Crystal  System  Method  Remark  Stable charge with the Fermi level at the VBM of bixbyite In2O3 [e]  Stable charge with the Fermi level at the CBM of bixbyite In2O3 [e]
Zn substituting for In close to the interface between amorphous Al2O3 and bixbyite In2O3(001)  located in bixbyite-type In2O3 at a distance of 3.9 Å from interface 1  TASK  one site in one model; shallow levels aren't counted  0.00  -1